First-principles data

compound  symmetry  system  functional  calculated gap at face [eV]
SrMnIrO6  P312  (0001) surface, ending in half a plane of Sr over 3 O  r2SCAN+U  0.49